Computed values

AgBiO3 [C2/m, #12] by r²SCAN => formation energy -0.66 eV per atom
K2NaAlSb2 [Ibam, #72] by r2SCAN+rVV10 => formation energy -0.61 eV per atom
KPuVCl6 [P-31c] by r2SCAN+U+rVV10 => formation energy -2.09 eV per atom
ZrTi2Ni2 [P4/mbm, #127] by r²SCAN => formation energy -0.26 eV per atom
Ba2In5Ge3 [P-4m2, #115] by r²SCAN => formation energy -0.40 eV per atom
SrMg3Pt [P21/m] by r²SCAN => formation energy -0.45 eV per atom
Nb6VMo [I4/mmm, #139] by r²SCAN => formation energy -0.02 eV per atom
La2Co2GaC [Immm, #71] by r²SCAN => formation energy -0.35 eV per atom
Tl2Cu2PuTe4 [C2/m] by r2SCAN+rVV10 => formation energy -0.55 eV per atom
MnIr6In5 [Cmmm, #65] by r²SCAN => formation energy -0.18 eV per atom
Zr2Pd3 [I4/mmm, #139] by r²SCAN => formation energy -0.73 eV per atom
C18H8Ag3N3O3 [C2/c, #15] by r2SCAN+rVV10 => formation energy 0.20 eV per atom